Computed values

Calculations on the reaction SiH2I2* → SiHI2* + H* on Si-terminated tetragonal WSi2(112) precovered with 12.9 O per nm² (1.24 nm² cell) with harmonic transition-state theory on optB88-vdW//rev-vdW-DF2 (remark: the same calculation in rev-vdW-DF2 missed its lab check on clean surfaces' barriers; the surface itself rearranges; may include a further rebuilding of the surface) yield a log10 of the site-normalized backward rate constant in s⁻¹ at unit coverages, 300 °C of -0.4 and a log10 of the reactive sticking coefficient at 300 °C, neglecting site blocking by the layer of -7.7.
With rev-vdW-DF2, we obtain for the band of the bend of NH bonded to two Si (one mode per cell) at the reacting site before the step N-H* + SiMe3(NMe2) → N-SiMe3* + HNMe2 on amorphous Si3N4 with 4.3 NH2/nm² and 4.3 NH/nm² (1.2 nm² cell) (remark: such values missed their lab check in r2SCAN+rVV10; one small patch, and a learned potential made the glass) an ω_harm of 959 cm⁻¹.